r2SCAN meta-GGA gives Cd3O2S in Cc (no spin) a cell volume per atom of 19 Å^3/atom.
r2SCAN+rVV10 predicts that Cd30TiSe32 in P-43m, No. 215 has a bulk modulus of 48 GPa.
r2SCAN, without spin-orbit coupling, at 300 K gives Ag2HgGeS4 in Pc, No. 7 a conduction-band density of states effective mass of 0.14 mₑ and a valence-band DOS effective mass of 1.39 mₑ.
r2SCAN meta-GGA predicts that a (103)-oriented Ti3TaOs5Ge surface in P2_1/m, No. 11 has a specific surface energy of 2.6 J/m^2.